{"formula": "YZr2N3", "sg": "P-3m1, No. 164", "case": "spin-orbit: if heavy", "xc": "isotropic Eliashberg theory in r2SCAN", "isotropic Eliashberg T_c (r2SCAN, SOC-corrected where applicable) [K]": 6.2}
{"formula": "NdRu3B2", "sg": "P6/mmm, No. 191", "xc": "isotropic Eliashberg theory in r2SCAN", "isotropic Eliashberg T_c (r2SCAN, SOC-corrected where applicable) [K]": 2.7}